Simulation summary

At the r2SCAN+rVV10 level, a freestanding (011)-oriented Hf0.5Zr0.5O2 thin film 8 cation layers thick, cut from the ferroelectric orthorhombic Pca2_1 phase (polar axis c, Hf and Zr in alternate planes, with 3 HCl taken up on each face per 37 Å² cell) (remark: not checked against measurements; it may have no barrier to the lower form; only metastable) shows a distance between cation planes 1 and 2, counting from the positively polarised side of 1.636 Å, a distance between cation planes 2 and 3, counting from the positively polarised side of 1.867 Å, a distance between cation planes 3 and 4, counting from the positively polarised side of 1.780 Å, a distance between cation planes 4 and 5, counting from the positively polarised side of 1.815 Å, a distance between cation planes 5 and 6, counting from the positively polarised side of 1.792 Å and a distance between cation planes 6 and 7, counting from the positively polarised side of 1.764 Å.

At the r2SCAN+rVV10 level, a freestanding (101)-oriented ZrO2 thin film 8 cation layers thick, cut from the ferroelectric orthorhombic Pca2_1 phase (polar axis c, with 1 × (O replaced by NH) on each face per 37 Å² cell) (remark: not checked against measurements; it may have no barrier to the lower form; only metastable) shows a distance between cation planes 1 and 2, counting from the positively polarised side of 1.381 Å, a distance between cation planes 2 and 3, counting from the positively polarised side of 2.041 Å, a distance between cation planes 3 and 4, counting from the positively polarised side of 1.756 Å, a distance between cation planes 4 and 5, counting from the positively polarised side of 1.857 Å, a distance between cation planes 5 and 6, counting from the positively polarised side of 1.860 Å and a distance between cation planes 6 and 7, counting from the positively polarised side of 1.942 Å.